* β-Si3N4 in P63/m, B on Si's site next to O on N's site, charge -1, spin 1/2, on the N site with 3 Si at a mean 1.74 Å, about C1 symmetry: DD-PBE0 on HSE06 geometries (remark: this charge is never the stable one) total net spin on boron atoms 0.50 electrons, total net spin on nitrogen atoms 0.24 electrons, total net spin on oxygen atoms 0.01 electrons, total net spin on silicon atoms 0.26 electrons
* zinc-blende SiGe in F-43m, interstitial B, an ordered alloy, charge 0, spin 1/2, about Cs symmetry: DD-PBE0 on HSE06 geometries (remark: this charge is never the stable one) total net spin on boron atoms 0.01 electrons, total net spin on germanium atoms 0.66 electrons, total net spin on silicon atoms 0.33 electrons